formula; symmetry; theory; result
Ni9Pt; P4/mmm, #123; DFT (r2SCAN); magnetic moment 0.7 Bohr magnetons per atom
B2CO; Pmn2_1, #31; AFQMC on cohesion (against r2SCAN); auxiliary-field quantum Monte Carlo correction to the cohesive energy -0.10 eV per atom
YbZnCl5; C2/m, #12; DFT (r2SCAN); "highest magnetic moment on any atom 0.86 Bohr magnetons; saturation magnetisation μ_0M_s 0.00 T; min(E_non-FM) − EFM -2.4 meV per magnetic atom"
La2Cr2O5; P4_2/m, #84; r2SCAN+U; bulk modulus 135 GPa